Calculated properties

Formula	Space group	Method	Result
BaAgB3S6	Cc	r²SCAN	C46 2.5 GPa
Cu1 Mg1 Rh1 Sr1	R3m, #160	r²SCAN	ρλ figure of merit along the worst transport axis 27.6 ×10⁻¹⁶ Ω m²
LiTl2Br3	Pnma	r2SCAN+rVV10	Vzz(Li) 0.025 ×10²¹ V/m²; lithium electric field gradient (EFG) asymmetry parameter 0.64; magnitude of the Li quadrupole coupling constant 0.024 MHz; Li NQR frequency ν_NQR (highest line) 0.013 MHz
S2 Tb1 Tl1	R3̄m, #166	r2SCAN+rVV10	average QTAIM atomic volume of Tl 29.4 Å3; average QTAIM atomic volume of Tb 16.1 Å3; average QTAIM atomic volume of S 29.0 Å3
K1 Mo2 S4	P2, #3	r²SCAN	electron effective mass mn* (density of states) 1.8 m_0; effective density of states in the conduction band at 300 K 6e+19 cm^-3; energy separation to the next conduction band 0.00 eV; hole effective mass 2.0 m_0; hole density-of-states effective mass 4.4 m_0; 300 K effective density of valence-band states NV 2.3e+20 cm^-3
Al4 Au3 Sr1	P4/mmm, #123	r²SCAN	PDOS(EF) of strontium 4d orbitals per eV per atom of Sr 0.46; PDOS(EF) of gold 5d orbitals per eV per atom of Au 0.080; PDOS(EF) of aluminum 3p orbitals per eV per atom of Al 0.38
Cl5 Sn2 Tl1	I4/mcm, #140	r2SCAN + SOC	r²SCAN energy gap with spin-orbit interaction 3.14 eV
B2 Eu1 H8	Pbcn, #60	r²SCAN	B0 22 GPa